Calculated properties

1. Cd3ZnSTeSe2 (Amm2): optB88-vdW atomic volume 29.0 Å3/atom
2. Mg2VO3 (magnesium vanadium oxide) (Immm), -1% uniaxial deformation along [010]: GGA-PBEsol electron effective mass 0.40 m₀